Computed values

tetragonal Ba2RhIr3Sb4 [P-4m2] by r²SCAN → electrons per atom (filled shells, Sb 5s) 1.6, band centre from the Fermi level (filled shells, Sb 5s) -10.01 eV, electrons per atom (filled shells, Sb 5p) 3.5, band centre from the Fermi level (filled shells, Sb 5p) -3.80 eV
Ca3GaSn12 [P4/mmm] by r²SCAN → states at the Fermi level 0.38 per eV per atom
monoclinic La3Y2NbN6 [C2/m] by r²SCAN → absorption of a small sphere in water (400 to 700 nm) 9.9 μm²/μm³, absorption of a small sphere in water (700 to 1350 nm) 23 μm²/μm³
triclinic CaCoC [P-1] by r²SCAN → magnetisation 0.063 T, spin polarisation at Fermi level 74 %
tetragonal ScRuSn [I4/mmm] by r²SCAN → volume 20 Å³/atom
Ba2Au3 [R-3m] by r²SCAN (remark: metallic, and in good metals electrons carry most of the heat) → electronic thermal conductivity by Wiedemann Franz at 300 K 22 W/(m K), bulk over shear modulus 2.55, longitudinal sound speed 2.57 km/s, transverse sound speed 1.30 km/s, mean sound speed 1.46 km/s, Debye temperature 137 K, minimum lattice thermal conductivity 0.28 W/(m K)
tetragonal Ag5ZnF8 [I-4] by r²SCAN → electron density of states mass 7.8 m_e, effective density of conduction states at 300 K 5.5e+20 per cm³, distance to the next conduction band of its spin 1.37 eV, distance to the conduction bottom of the other spin 0.71 eV, hole mass 3.8 m_e, hole density of states mass 2.7 m_e
orthorhombic PdCuAuGa [Pmmm] by r²SCAN → field gradient Vzz (Pd) -7.22 ×10²¹ V/m², field gradient's asymmetry (Pd) 0.37, quadrupole coupling size (Pd) 115 MHz, highest NQR line (Pd) 33.7 MHz, field gradient Vzz (Cu) -3.24 ×10²¹ V/m², field gradient's asymmetry (Cu) 0.14
tetragonal ordered Ba0.5Sr0.5AgTeF [P4mm] by r²SCAN → energy of formation -2.2 eV/atom
monoclinic Sr3Zn8Ga3 [C2/m] by r²SCAN → permittivity at 633 nm (ε1) -13, permittivity at 633 nm (ε2) 26
trigonal RbSrVBr6 [P-31c] by r²SCAN+U+rVV10 → energy of formation -1.7 eV/atom
FeInF3 [I4/mcm] by r²SCAN+U → electron density of states mass 0.50 m_e, effective density of conduction states at 300 K 8.7e+18 per cm³, distance to the next conduction band of its spin 1.23 eV, hole density of states mass 29 m_e, effective density of valence states at 300 K 4e+21 per cm³, distance to the next valence band of its spin 0.67 eV
hexagonal Ti6FeGa2 [P-62m] by r²SCAN → unscreened plasma energy of free electrons 3.12 eV, least unscreened plasma energy over polarisations 2.06 eV, lowest plasmon 17.08 eV, sunlight absorbed by an opaque piece 45 %, daylight through a 10 nm film 22 %, width of hyperbolic range 0.00 eV
cubic BaAu3As3 [Pm-3n] by r²SCAN+rVV10 → calculated band gap 0.0 eV
monoclinic C16H14Cl2CuN4S2 [P21/c] by r²SCAN+rVV10 → electrons per atom (filled shells, H 1s) 0.7, band centre from the valence band top (filled shells, H 1s) -5.99 eV, electrons per atom (filled shells, S 3p) 3.8, band centre from the valence band top (filled shells, S 3p) -3.09 eV, electrons per atom (filled shells, Cl 3p) 5.6, band centre from the valence band top (filled shells, Cl 3p) -1.81 eV
triclinic OsClF3 [P-1] by r²SCAN+rVV10 → energy of formation -1.6 eV/atom
Rb2AgPS4 [P-1] by r²SCAN+rVV10 shifted to the HSE06 gap → refractive index at long wavelengths 2.05, electronic permittivity 4.21, refractive index at 589 nm 2.13, birefringence at long wavelengths 0.075, birefringence at 589 nm 0.091, Abbe number 19
Zr6RhPd [R-3] by r²SCAN → colour CIELAB (L*) 85, colour CIELAB (a*) -3, colour CIELAB (b*) 5, colour CIELAB (C*) 6
orthorhombic Zr2RhZn [Amm2] by r²SCAN → states at the Fermi level 0.70 per eV per atom
orthorhombic Ni5Ir2Ga [Fmmm] by r²SCAN → absorption of a small sphere in water (400 to 700 nm) 13 μm²/μm³, absorption of a small sphere in water (700 to 1350 nm) 3.2 μm²/μm³
Sr2ZnWO6 [Fm-3m] by r²SCAN → gap slope with pressure -17.1 meV/GPa, calculated gap slope with log volume 2.62 eV, hydrostatic bulk modulus 154 GPa
monoclinic Zr6Nb2O17 [C2] by r²SCAN with spin–orbit coupling → valence spin splitting 0.00 meV, conduction spin splitting 13 meV
BaCu2Se3 [P21/m] by r²SCAN → energy of formation -0.9 eV/atom
tetragonal TiGaAl [I41/amd] by r²SCAN → states at the Fermi level 0.29 per eV per atom